- TcBa2LiO6 (#225): r²SCAN bulk elastic modulus 95 GPa
- Ga3Ru4Cr (#139): r²SCAN calculated density 10.27 g/cc, signed distance to the hull of all other phases (positive above) 2 meV per atom, E_coh 4.92 eV atom⁻¹, DOS(E_F) 0.82 per eV per atom
- Ca3B4 (#26), non-spin-polarized: r²SCAN mean atomic volume 18.9 Å³/atom
- TiP3N6 (P-62c): r2SCAN+rVV10 total magnetic moment per atom 0.00 μB/atom
- Al2MgSe4 (#6): r2SCAN+rVV10 bulk elastic modulus 40 GPa
- LaSr (#57): r²SCAN calculated density 3.92 g/cc, E_coh 2.87 eV atom⁻¹, DOS(E_F) 0.79 per eV per atom
- MnTi6Ge (#59): r²SCAN total magnetic moment per atom 0.28 μB/atom
- Fe4NaN4 (#87), double counting: fixed, bands: r2scan, kelvin: 600: r2SCAN+DMFT at 600 K with a fixed double counting, paramagnetic band gap of the paramagnetic state from DMFT 0.0 eV, largest PM-state long-lived site magnetic moment along one axis calculated with DMFT 0.45 μ_B, largest DMFT instantaneous on-site magnetic moment (z component) 1.85 μ_B
- Ni2Sb2Te5 (#143): r2SCAN+rVV10 enthalpy of formation -0.16 eV atom⁻¹
- TiAlSe3 (#62): r2SCAN+rVV10 (remark: the magnetic order is undecided) largest local moment 0.79 μ_B, μ_0M_s 0.10 T, magnitude of the spin polarization at the Fermi level 100 %, energy advantage of parallel spin alignment over the best alternative arrangement 1 meV per magnetic atom
- FeY2Li2S5 (#2): r²SCAN calculated density 3.18 g/cc, signed distance to the hull of all other phases (positive above) 26 meV per atom, E_coh 4.87 eV atom⁻¹, DOS(E_F) 0.19 per eV per atom
- TcVO4 (#109): r²SCAN mean atomic volume 10.4 Å³/atom
- Au3Ni2LaSb4 (#38): r2SCAN+rVV10 enthalpy of formation -0.20 eV atom⁻¹
- Al3Au2 (#166): r²SCAN total magnetic moment per atom 0.00 μB/atom
- Cu2Ru5Hf (#143), non-spin-polarized: r²SCAN E_coh 5.76 eV atom⁻¹, DOS(E_F) 0.638 per eV per atom
- CoNiSe4 (#14): r²SCAN theoretical bandgap energy 0.00 eV
- CoCu2O2 (#66): r2SCAN+U mean atomic volume 16.5 Å³/atom
- α-aluminum oxide (#167): r²SCAN shear strain at maximum shear stress 20 %, ideal shear strength on the (001) plane along the a axis 18.1 GPa
- VCu3S3 (#1): r2SCAN+rVV10 (remark: the magnetic order is undecided) largest local moment 2.30 μ_B, μ_0M_s 0.00 T, magnitude of the spin polarization at the Fermi level 0.00 %, energy advantage of parallel spin alignment over the best alternative arrangement -3 meV per magnetic atom
- PdBaO2 (#63): G₀W₀@r2SCAN, before the exciton theoretical G₀W₀ quasiparticle gap (excitonic effects neglected) 1.84 eV
- Ba3Fe2Sc2P2O5 (I4/mmm): r²SCAN mean atomic volume 17.0 Å³/atom
- Ni2LaNO5 (#1): r2SCAN+U largest local moment 1.66 μ_B, μ_0M_s 0.00 T, energy advantage of parallel spin alignment over the best alternative arrangement -103 meV per magnetic atom
- Rb4KBaMg8Ga8(NO)F48·2H2O (#1): HSE06 theoretical minimum direct band gap 2.69 eV, theoretical E_gap with SO coupling 2.69 eV
- Al5Sb4P (#5): r2SCAN+rVV10 enthalpy of formation -0.31 eV atom⁻¹